Calculated properties

Task: estimate the r2SCAN+rVV10 result for monoclinic bismuth iron molybdate (remark: in its own antiferromagnetic order).
Answer: net magnetization 0.0 μ_B/atom

Task: estimate the vdW-DF-cx result for LaV2Al20 (space group Fd-3m).
Answer: net magnetization 0.0 μ_B/atom